Simulation summary

tetragonal PdMn$_{2}$Ti$_{3}$ (P4/mmm)
functional: hybrid DFT (HSE06)
calculated energy gap: 0.00 eV

tetragonal Ag$_{5}$MgP (P4/mmm)
functional: optB86b-vdW
electronic DOS in a window of about ±0.2 eV centered on the Fermi energy: 0.334 states/eV per atom

rhombohedral Sn$_{5}$SSe$_{3}$Te (R3m), with the lattice vectors of Pb$_{5}$SSe$_{3}$Te
functional: hybrid DFT (HSE06)
calculated energy gap: 0.52 eV

tetragonal Mg$_{2}$ZnTi (P4/mmm)
functional: WC
remark: without LO-TO splitting
highest Γ-point phonon frequency: 346 cm^-1

V3PdCu (I4mm), +3% biaxial strain in the (001) plane, other dimensions held
functional: DFT (r2SCAN)
average nearest-neighbor distance ⟨d$_{NN}$⟩: 2.620 Å
shortest V–neighbor distance in the first coordination shell: 2.593 Å
maximum first-shell bond length around vanadium: 3.113 Å

matlockite-type BaFCl (P4/nmm)
functional: DFT (PBEsol)
ε(0): 8.8

monoclinic GaAl$_{3}$PAs$_{3}$ (Cm)
functional: DFT (PBEsol)
volume: 22.2 A^3/atom

CsCl-type MnNi
functional: WC
net magnetic moment μ: 2.15 Bohr magnetons per atom